diamond cubic elemental silicon, Ge–Zn defect pair ($\mathrm{Ge_{Si}}$–$\mathrm{Zn_{Si}}$), charge 0, spin 1, about Cs symmetry, nucleus: Si with 3 Si at 2.35 to 2.36 Å and 1 Ge at 2.40 Å, 2.4 Å from the atom with the most spin, mean of 2 alike by r2SCAN on HSE06 geometries (remark: the ground state is unsure; the isotropic part lacks core polarization) -> isotropic hyperfine constant a(²⁹Si) -4.13 MHz, ²⁹Si anisotropic hyperfine parameter b (with A∥ = a + 2b) -2.43 MHz